- Sr(OH)Cl(11-20) surface (P63mc): r2SCAN surface energy 0.5 J/m2
- C7H2N2S2F3(1 0 1) surface (P-1): r²SCAN+rVV10 surface energy 0.1 J/m2
- TlBiP2S6(0 0 1) surface (P21): r²SCAN+rVV10 surface energy 0.3 J/m2
- ε-Hf3N2(01-12) surface: r2SCAN surface energy 2.5 J/m2